Computed values

Mo2WAl3O12 [C2/m]
functional: DFT (r2SCAN)
electronic density of states near the Fermi level (within about 0.4 eV): 0.153 states/eV per atom

C12H12Br4CuN2 [P-1]
functional: r2SCAN+D3(BJ)
remark: doubtful: a missing or small moment may come from starting with too little spin, or none
electronic density of states near the Fermi level (within about 0.4 eV): 0.087 states/eV per atom

In3Al4P4Bi3 [R3m], on the lattice of In3Al4P4Sb3
functional: DFT-PBEsol
electronic density of states near the Fermi level (within about 0.4 eV): 0.248 states/eV per atom

MgCu₇S₅Se₃ [P3m1], +1% (0001) biaxial strain
functional: DFT-PBEsol
electronic density of states near the Fermi level (within about 0.4 eV): 0.750 states/eV per atom
strain energy: 0.987 meV per atom
mean in-plane stress σ_∥ (positive = tensile): 0.940 GPa

NbV₃Co₄Si₄ [Pm]
functional: DFT (r2SCAN)
electronic density of states near the Fermi level (within about 0.4 eV): 0.594 states/eV per atom

W₂CoPt₉ [P4/mmm]
functional: PBEsol+SOC
electronic density of states near the Fermi level (within about 0.4 eV): 1.076 states/eV per atom
largest local spin magnetic moment μ_spin: 1.843 Bohr magnetons
largest single-atom μ_orb (magnitude): 0.100 Bohr magnetons

Rh₂ZnCoBi₈ [I4/mmm]
functional: HSE03
electronic density of states near the Fermi level (within about 0.4 eV): 0.381 states/eV per atom

LiZr₃C₂ [P6₃/mmc], lattice fixed to that of MgZr₃C₂
functional: DFT (r2SCAN)
electronic density of states near the Fermi level (within about 0.4 eV): 0.550 states/eV per atom

Sr₄In₂Zn₆Sn₃Ge₅ [Fmm2]
functional: HISS
remark: doubtful
electronic density of states near the Fermi level (within about 0.4 eV): 0.138 states/eV per atom

Mo2C [Pbcn], +1% biaxial strain in the (100) plane
functional: HISS
electronic density of states near the Fermi level (within about 0.4 eV): 0.391 states/eV per atom
strain energy: 3.980 meV per atom
mean in-plane stress σ_∥ (positive = tensile): 5.333 GPa

CuNiAl₁₂ [R3̄]
functional: DFT (LDA)
electronic density of states near the Fermi level (within about 0.4 eV): 0.395 states/eV per atom

Pt3O8 [R-3], +2% biaxial strain in the (0001) plane
functional: DFT (r2SCAN)
electronic density of states near the Fermi level (within about 0.4 eV): 0.628 states/eV per atom
strain energy: 6.142 meV per atom
mean in-plane stress σ_∥ (positive = tensile): 4.746 GPa

Cd₃SeTe₂ [P3̄m1]
functional: r2SCAN-L
electronic density of states near the Fermi level (within about 0.4 eV): 0.311 states/eV per atom

Co₂PtPd [P4/mmm], spin-paired calculation
functional: LDA (VWN)
electronic density of states near the Fermi level (within about 0.4 eV): 2.186 states/eV per atom

NbCu₂CoAl₂ [Pmma], lattice fixed to that of NbRu₂CoAl₂
functional: hybrid DFT (HSE06)
electronic density of states near the Fermi level (within about 0.4 eV): 0.375 states/eV per atom
near-E_F spin polarization: -3.38 %
largest local spin magnetic moment μ_spin: 1.373 Bohr magnetons

Nb8Ni3Pt [C2/m]
functional: vdW-DF2
electronic density of states near the Fermi level (within about 0.4 eV): 0.847 states/eV per atom